Within PBEsol, an Au_Ir center (site 2 of 5) in Hf3VIr12 (P4/mmm) (on 1 of 24 sublattice sites) is found to have a density of states within about 0.4 eV of the Fermi level of 0.618 states/eV per atom.

Within r²SCAN+SOC, a neutral Vac_Ta center in Ta2Mo2C3 (P-1) (calculated in a cell of 28 atoms) is found to have a density of states within about 0.4 eV of the Fermi level of 0.348 states/eV per atom.

Sc4CSb2 (I4/mmm) was studied in BEEF-vdW, where its density of states within about 0.4 eV of the Fermi level equals 0.767 states/eV per atom.

Within r2SCAN, a neutral Zn_Ni center (next to 9 Ni and 3 Zn) in Ni4Zn (R-3m) (calculated in a cell of 35 atoms) is found to have a density of states within about 0.4 eV of the Fermi level of 0.956 states/eV per atom, a spin polarisation near the Fermi level of -61.91 %, a net spin moment of the cell of 16.29 μB and a largest spin moment on one atom of 0.805 μB.

Gd3CI3 (P21/m) was studied in PBEsol, where its density of states within about 0.4 eV of the Fermi level equals 1.040 states/eV per atom, its spin polarisation near the Fermi level equals -74.33 % and its largest spin moment on one atom equals 6.955 μB.

Within LDA, a P_As center (next to 6 Cr and 3 Ti) in TiCrAs (P-62m) (on 1 of 9 sublattice sites) is found to have a density of states within about 0.4 eV of the Fermi level of 0.708 states/eV per atom.

A Sc_Ta center in Ta3W2Mo3 (R-3m) (on 1 of 12 sublattice sites) was studied in r2SCAN, where its density of states within about 0.4 eV of the Fermi level equals 0.638 states/eV per atom.

Within PBEsol, an Al_Sn center in La4Sn3 (I-43d) (on 1 of 12 sublattice sites) is found to have a density of states within about 0.4 eV of the Fermi level of 0.788 states/eV per atom.

Within PBEsol, a neutral O vacancy in Ba6In2O (P21/c) (36-atom cell) is found to have a density of states within about 0.4 eV of the Fermi level of 0.955 states/eV per atom.

MgLaSn (P-62m) was studied in LDA, where its density of states within about 0.4 eV of the Fermi level equals 0.753 states/eV per atom.

A Li_Mg center in Ca2MgRuO6 (C2/m) (on 1 of 4 sublattice sites) was studied in r²SCAN+rVV10, where its density of states within about 0.4 eV of the Fermi level equals 0.296 states/eV per atom, its spin polarisation near the Fermi level equals 96.49 %, its net spin moment of the cell equals 7 μB and its largest spin moment on one atom equals 1.065 μB.

A neutral Co_P center in CoPTe (Pmn21) (calculated in a cell of 24 atoms) was studied in HSE06 (remark: doubtful: the average over energy may be far from the value at the Fermi level itself, and can even change the other way), where its density of states within about 0.4 eV of the Fermi level equals 0.044 states/eV per atom.

A neutral La_Ba center in BaLaBi (I4/mmm) (calculated in a cell of 30 atoms) was studied in HSE06, where its density of states within about 0.4 eV of the Fermi level equals 0.943 states/eV per atom.

A neutral Vac_Sn center (site 3 of 3) in Ag6Sn5 (C2/c) (calculated in a cell of 44 atoms) was studied in PBEsol, where its density of states within about 0.4 eV of the Fermi level equals 0.364 states/eV per atom.

Within MS-PBEl, ordered ScTiSi0.5Ge0.5 (Imma) is found to have a density of states within about 0.4 eV of the Fermi level of 0.815 states/eV per atom.

Within LDA, VCuAl (P4/nmm) is found to have a density of states within about 0.4 eV of the Fermi level of 0.604 states/eV per atom.

Within PBEsol, a neutral Ni_Sb center (4-fold site) in Sr2Ni4SnSb3 (P-4m2) (calculated in a cell of 30 atoms) is found to have a density of states within about 0.4 eV of the Fermi level of 0.680 states/eV per atom.

Within r2SCAN, Sr substituting for Ba in BaGe6 (P21/m) (1 in 4) is found to have a density of states within about 0.4 eV of the Fermi level of 0.286 states/eV per atom.

Within r²SCAN+SOC, a Ge_Ir center in A15 V3Ir (on 1 of 8 sublattice sites) is found to have a density of states within about 0.4 eV of the Fermi level of 0.773 states/eV per atom.

Within PBEsol, a Li_Zn center (next to 1 Rh, 9 Ti and 4 Zn) in Ti3RhZn2 (P4mm) (on 1 of 8 sublattice sites) is found to have a density of states within about 0.4 eV of the Fermi level of 0.806 states/eV per atom.

An Ag_In center in Yb2InGe2 (P4/mbm) (on 1 of 6 sublattice sites) was studied in r2SCAN (remark: doubtful: two programs disagree under PBEsol), where its density of states within about 0.4 eV of the Fermi level equals 4.618 states/eV per atom.

Within r2SCAN, Rh3Sn (Pm-3m) is found to have a density of states within about 0.4 eV of the Fermi level of 0.972 states/eV per atom.

Hf2PdGe2 (P4/mbm) was studied in HSE06, where its density of states within about 0.4 eV of the Fermi level equals 0.285 states/eV per atom.

Within mBEEF, BaMg2Ag4 (I4/mmm) is found to have a density of states within about 0.4 eV of the Fermi level of 0.366 states/eV per atom.

Hf4TaSb4 (I4/m) was studied in r2SCAN, where its density of states within about 0.4 eV of the Fermi level equals 0.712 states/eV per atom and its energy of mixing from Hf5Sb4 and Ta5Sb4 in the I4/m structure equals -42.79 meV/atom.

An Au_In center in rock salt InP (Fm-3m) (on 1 of 27 sublattice sites) was studied in EV93 (remark: doubtful), where its density of states within about 0.4 eV of the Fermi level equals 0.390 states/eV per atom.

Cr2NiB2 (P4/mbm) was studied in LDA, where its density of states within about 0.4 eV of the Fermi level equals 0.735 states/eV per atom.

Within r²SCAN-L, a Pt_Au center (6-fold site) in Au7ZnIn2Sb2 (Fmmm) (on 1 of 14 sublattice sites) is found to have a density of states within about 0.4 eV of the Fermi level of 0.365 states/eV per atom.

Within optB88-vdW, Ba2MgPd4Sb3 (P-4m2) is found to have a density of states within about 0.4 eV of the Fermi level of 0.458 states/eV per atom.

Within HSE06, a neutral Co vacancy in HfTiIr2Co2Zn2 (P-4m2) (32-atom cell) is found to have a density of states within about 0.4 eV of the Fermi level of 0.231 states/eV per atom.

Within r²SCAN+D3(BJ), a neutral S_i center in NbWMoS6 (P3m1) (calculated in a cell of 36 atoms) (remark: doubtful: the cell, or its vacuum, may be too small for this result) is found to have a density of states within about 0.4 eV of the Fermi level of 0.285 states/eV per atom.

Within r2SCAN, a neutral Ca_La center (site 1 of 4) in CaLa9Y2 (P4/mmm) (calculated in a cell of 24 atoms) is found to have a density of states within about 0.4 eV of the Fermi level of 1.429 states/eV per atom.